1. clean TiN(100) surface, MoCl5 adsorbed on a full inhibitor layer of p-toluidine (bound by toluidine → C7H8N* + ½ H2; 5.6 per nm²), 1.78 nm² supercell, gas pressure 10 Pa: transition-state theory on rev-vdW-DF2//r²SCAN+rVV10 (remark: not checked against measurements; the adsorbed precursor is ionized, so this holds only at about one per cell; with estimated vibrations) log10 θeq of the intact molecule at 400 °C, neglecting reactions -6.3
2. bare cubic TaN(100), distorted, tricarbonyl(2,3-dimethylbutadiene)ruthenium adsorbed, 1.54 nm² supercell, gas pressure 10 Pa: transition-state theory on rev-vdW-DF2//r²SCAN+rVV10 (remark: not checked against measurements; a structure isn't fully relaxed; includes a rearrangement of the surface; its electronic state is in doubt; the adsorbed molecule has a nearly broken bond; the ideal slab's distortion is peculiar to this cell) log10 θeq of the intact molecule at 250 °C, neglecting reactions 0.0